## (152)-oriented Cd$_{3}$Zn$_{2}$TeSe$_{4}$ surface [Imm2]
r2SCAN+rVV10 results
semi-local DFT electron affinity (EA): 4.60 eV
ionisation potential from a semi-local functional: 5.42 eV